Formula, Symmetry, Case, Method, Remark, Result
a Si dangling bond (backed by three Si) near the interface of SiO2 on Si(001) (model 3), -, "0.8 Å into the Si from interface 2, total charge 0, reaction: Si• + NH3 → Si-NH2 + H", r2SCAN+rVV10, "one path at one site in one model; the bonds that change differ from those named; the released atom ends up bonded, not free; not checked against measurements", energy of the transition state relative to the neutral dangling bond alone and NH3 in the gas 0.93 eV
a-In–Ga–Zn–O with cation ratio In:Ga:Zn = 1:4:1, -, "O atom (neighbours Ga at 1.91 Å (which has 5 O), Ga at 2.02 Å (4 O), In at 2.32 Å (6 O), In at 2.35 Å (6 O); 1.75 Å from the defect) at an O vacancy (charge +2; the missing O was bonded to 3 Ga; nearest metals Ga at 1.6 Å, Ga at 2.3 Å, Ga at 3.0 Å, Ga at 3.2 Å and Ga at 3.3 Å)", LAK on r2SCAN geometries, such values missed their lab check; a learned potential made the glass; includes a lasting rearrangement of the glass, quadrupole coupling C_Q of ¹⁷O -2.69 MHz; field-gradient asymmetry η 0.82
4H-SiC (P63mc) with O on 1.56% of the Si sites (7.6×10²⁰ cm⁻³), -, "periodic array of neutral dopants, site beside 4 C (hexagonal), at the undoped r2SCAN lattice, site symmetry m, no spin-orbit coupling", DFT-r2SCAN, "not checked against measurements; another form is close in energy, and other methods may prefer it", shift on doping of the lowest level into which the valence band edge splits (minority spin) -0.343 eV; spectral weight of the lowest level into which the valence band edge splits (minority spin) 9 %; shift on doping of the second-lowest level into which the valence band edge splits (minority spin) 0.011 eV; spectral weight of the second-lowest level into which the valence band edge splits (minority spin) 43 %; shift on doping of the third-lowest level into which the valence band edge splits (minority spin) 0.123 eV; spectral weight of the third-lowest level into which the valence band edge splits (minority spin) 38 %
F-43m BP host with selenium incorporated at 1.56% of the phosphorus lattice positions (6.7×10²⁰ cm⁻³), -, "periodically repeated neutral dopants, lattice constants fixed at the undoped r2SCAN values, no SOC", DFT-r2SCAN, not checked against measurements, shift of the valence band edge on doping (aligned at the host's cores) -0.035 eV; spectral weight kept by the valence band edge 99 %; share of the valence band edge on Se 0.6 %; shift of the conduction band edge on doping (aligned at the host's cores) -0.054 eV; spectral weight kept by the conduction band edge 98 %; share of the conduction band edge on Se 2.2 %
C, Fd3̄m, "substitutional platinum dopant, charge -1, spin 3/2, about Td symmetry, nucleus: C with 4 C at 1.54 Å, 4.62 Å from the atom with the most spin, mean of 4 alike", PBEsol on HSE06 geometries, -, isotropic ¹³C hyperfine coupling a 3.60 MHz; axial ¹³C hyperfine coupling b (A∥ = a + 2b) 0.12 MHz; net spin on the atom (in its Voronoi cell) 0.003 electrons
clean monoclinic HfO₂(1̄11) surface, -, "surface Hf atom (bonded to 6 O, and to O of the adsorbate; 1.1 Å below the adsorbate-free surface's top heavy atom; one of 3 alike) beside the adsorbed product of the step Ti(OiPr)4 → Ti(OiPr)3* + OiPr*, areal coverage of 0.76 per square nanometer", r2SCAN ΔSCF on r2SCAN+rVV10 geometries, "its lab check passed, but had no case like this; its calibration, in a metal, may not carry over; the product may have lower forms; less sure for a transition metal in a compound", "core-level Hf 4f7/2 binding energy (from the vacuum level of the adsorbate-free surface, calibrated to one measured line) 21.54 eV"
Ag atom occupying an W site in amorphous Ru₄₆W₂₈N₂₆, -, arithmetic mean over sites, DFT-r2SCAN, not checked against measurements; a learned potential made the glass; only 2 sites gave a value, substitution energy (against bulk Ag and bulk W) 2.09 eV
clean monoclinic ZrO₂(1̄11) surface, -, "surface Zr atom (bonded to 6 O, and to N of the adsorbate; 0.9 Å below the adsorbate-free surface's top heavy atom; one of 2 alike) beside intact adsorbed Ti(NMe2)4, areal coverage of 0.75 per square nanometer", r2SCAN ΔSCF on r2SCAN+rVV10 geometries, "its lab check passed, but had no case like this; its calibration, in a metal, may not carry over; less sure for a transition metal in a compound", "core-level Zr 3d5/2 binding energy (from the vacuum level of the adsorbate-free surface, calibrated to one measured line) 186.42 eV"
"OSiMe3- and OH-terminated amorphous SiO₂ (2.1 and 2.1 per nm², respectively)", -, "C atom (in C7H6O; bonded to H and 2 C; one of 5 alike) of reacted benzaldehyde (turned into C8H9O (with CH3 from the slab, on Si)), areal coverage of 0.69 per square nanometer", r2SCAN+rVV10, "one small patch, and a learned potential made the glass; the surface is metastable, as it has a lower form; other products may be lower", bond length C-H 1.08 Å; bond length C-C 1.39 Å; height above the adsorbate-free surface's top heavy atom 0.0 Å
gas-phase dissociative ionization e⁻ + Y(NH2)(OiPr)2 → Y(OiPr)2 + NH2⁺ + 2 e⁻, -, -, r2SCAN-D4//ωB97X-D3(BJ), not checked against measurements, thermochemical threshold energy at 0 K 14.89 eV
Al7BN8, Cm, "W on B's site, an ordered alloy", DFT-r2SCAN, this charge state isn't settled, Bader charge of the W atom (defect charge 0) 1.59 e
diamond (Fd-3m structure) in which gallium substitutes for 1.56% of the carbon atoms (2.8×10²¹ impurities per cubic centimeter), -, "periodically repeated neutral dopants, lattice constants fixed at the undoped r2SCAN values, no SOC", LAK on r2SCAN geometries, not checked against measurements; its carriers are neither clearly free nor bound; the valence band edge is ill-defined, computed mean energy of the majority-spin impurity band in the gap (above the valence band edge) 0.27 eV; computed bottom of the majority-spin impurity band in the gap (above the valence band edge) 0.00 eV; computed top of the majority-spin impurity band in the gap (above the valence band edge) 0.70 eV; filling of the majority-spin impurity band in the gap 81 %; share on Ga of the majority-spin impurity band in the gap 21 %; share on Ga's neighbors of the majority-spin impurity band in the gap 30 %